When a Hg3S2Te(11-20) slab [P3m1] (6.6 Å film) is calculated with Stillinger-Weber (force field), the E_surf is 0.53 J/m^2.

When an aluminum atom occupying a tin lattice site in ZnSnO3 (zinc metastannate) [P2/c] (25% Al) is calculated with PW91+U, the theoretical width of the largest electronic gap close to E_F is 0.878 eV and the theoretical energy separation between the highest filled and lowest empty states is 0.000 eV. In experiments on ZnSnO3 (phase not stated), the band gap is 3.5 eV (1e+20 carriers per cm³).

We ran DFT (r2SCAN) on a CoGePd(100) slab [P4/nmm] (5.4 Å film) and found that its total magnetic moment per atom is 0.49 μB per atom.

When CrMg6O8Zn [P4/mmm] is calculated with DFT (PBE), the density of states N(E) averaged over approximately E_F ± 0.4 eV is 0.070 states/eV per atom, the spin polarisation near the Fermi level is 75.56 % and the highest spin moment of any atom is 3.542 μB.

We ran SevenNet-0 (machine-learned potential) on a neutral hafnium monovacancy in rutile hafnium oxide [P4_2/mnm] (24-atom cell, O-rich) and found that its defect formation enthalpy ΔH_f is 5.92 eV.

We ran PBE+D3(BJ) on a 2D slab of As2PbSi [R3m] (3 layers) and found that its cleavage energy E_cl is 0.26 J/m^2.

We ran PET-MAD-S 1.6 (machine-learned potential) on a neutral antimony monovacancy (site 3 of 4) in As2Ga5InSb4 [P1] (24-atom cell, from the pure elements) and found that its defect formation enthalpy ΔH_f is 2.48 eV.

We ran DFT-LDA on an aluminum atom occupying a germanium lattice site in ordered TiSi0.5Ge0.5 [Pmmm] (under -1.2% of biaxial strain in the (100) plane (on the ordered crystal's own axes), 1 in 8) and found that its density of states N(E) averaged over approximately E_F ± 0.4 eV is 0.676 states/eV per atom.

When a Co4Cu(001) slab [Immm] (6.1 Å film) is calculated with DFT-LDA, the density of states N(E) averaged over approximately E_F ± 0.2 eV is 1.000 states/eV per atom, the spin polarisation near the Fermi level is -68.43 % and the highest spin moment of any atom is 1.793 μB.

When an arsenic atom occupying a tellurium lattice site in Na2Te (sodium telluride) [Pnma] (1 in 8) is calculated with DFT (PBE), the ΔE_sub is 2.35 eV.

We ran DFT-LDA on a C2SiZr(10-10) slab [P6_3mc] (11.4 Å film) (remark: doubtful: it includes the strain energy of another functional's geometry) and found that its E_surf is 1.35 J/m^2.

When the (110) surface of NbO [Pm-3m] (6.9 Å film) is calculated with DFT (PBEsol), the average nearest-neighbor distance ⟨d_NN⟩ is 1.984 Å, the film thickness t from the outermost nuclear positions is 5.583 Å and the shortest interatomic distance is 1.945 Å.

When CdCuO6Sn2 [R3] is calculated with revPBE (remark: doubtful: it includes the strain energy of another functional's geometry), the E_form is -1.05 eV atom⁻¹.

We ran DFT (r2SCAN) on a 2D slab of SSb4Se2Te3 and found that its length of lattice vector a is 4.147 Å, its lattice parameter b is 7.215 Å and its thickness d from the bottommost to the topmost atom is 7.083 Å.

When titanium dioxide-II [Pbcn] is calculated with MACE-MPA-0 (machine-learned potential), the E_form is -3.17 eV atom⁻¹. In the lab, TiO2 (tetragonal (γ)) shows a formation enthalpy of -944 kJ/mol, or -3.26 eV/atom (298 K).

When a magnesium atom occupying a gallium lattice site in cubic gallium antimonide (1 in 16) is calculated with PBE+D3(BJ) (remark: doubtful: it includes the strain energy of another functional's geometry), the ΔE_sub is 0.20 eV.

When a C3NbSi2(11-20) slab [P3m1] (9.4 Å film) is calculated with RPBE, the theoretical E_gap is 0.00 eV.

We ran HSE06@PBE on the (11-20) surface of MgO2 [R-3m] (4.8 Å film) and found that its ionization potential (IP) is 5.61 eV.

When SiSn [Amm2] is calculated with DFT (PBE), the atomic volume is 27.9 Å³ per atom.

We ran DFT (r2SCAN) on an antimony atom occupying an arsenic lattice site in AsNbPTa [Imm2] (1 in 9) (remark: doubtful: it includes the strain energy of another functional's geometry) and found that its ΔE_sub is 1.77 eV.

We ran DFT (PBEsol) on ordered AgI0.75Br0.25 [Pm-3m] and found that its ρ is 7.160 g/cm3, its average nearest-neighbor distance ⟨d_NN⟩ is 2.957 Å, its length of lattice vector a is 5.915 Å, its average nearest-neighbor distance around Br (CN = 6) is 2.957 Å and its average nearest-neighbor distance around I (CN = 6) is 2.957 Å.

When AsGa6P5 [P3m1] is calculated with DFT-LDA, the theoretical width of the largest electronic gap close to E_F is 0.890 eV and the theoretical energy separation between the highest filled and lowest empty states is 0.890 eV.

We ran DFT (PBE) on a (111) slab of Ta (tantalum) [Im-3m] (9.6 Å film) and found that its average nearest-neighbor distance ⟨d_NN⟩ is 2.727 Å, its film thickness t from the outermost nuclear positions is 8.002 Å and its shortest interatomic distance is 2.608 Å.

We ran DFT (r2SCAN) on Al2MgO6Ti [P-3m1] and found that its length of lattice vector a is 2.998 Å and its c lattice constant is 13.90 Å.